DFT results

Formula, Symmetry, System, Theory, Remark, Formation energy [eV]
MoCoPt14, P4/mmm, "neutral antisite molybdenum on the platinum sublattice (Mo(Pt)) (site 5 of 5), 32-atom cell, chemical potentials of the pure elements", r2SCAN+rVV10, doubtful: it includes the strain energy of another functional's geometry, -0.88
LiScC2O6, R-3, "neutral oxygen vacancy defect (v(O)), 30-atom cell, chemical potentials of the pure elements", MACE-MPA-0 (machine-learned potential), -, 5.10